Al7 Co1 (P2/m)
functional: revTPSS
average DOS within approximately ±0.4 eV of the Fermi level: 0.459 states/eV per atom